Within RPBE, the Mo monomer on Co(0001) with a quarter of the first-layer atoms replaced by Mg (remark: the added element's arrangement is assumed) is found to have a closest Co separation at the diffusion saddle point (lowest-barrier hop) of 2.15 angstrom, an adatom z coordinate at the saddle point of the easiest hop, with the clean surface's topmost atom at z = 0 of 1.03 angstrom, a Bader charge in the transition state (TS) of the easiest hop of -0.32 e and an unsigned Hirshfeld spin moment of the adatom in the transition state for the easiest hop of 2.22 Bohr magnetons.

Within PBEsol, the W monomer on Mo(110) with a quarter of the first-layer atoms replaced by Co (remark: the added element's arrangement is assumed) is found to have a d(ad–Co), shortest, most stable site of 2.25 angstrom, a height h at the preferred adsorption site, above the top atom of the clean surface of 1.42 angstrom, a net Bader charge at the lowest-energy adsorption site of -0.05 e and a Hirshfeld spin moment (absolute value) of the adsorbed atom at its global-minimum adsorption site of 0.02 Bohr magnetons.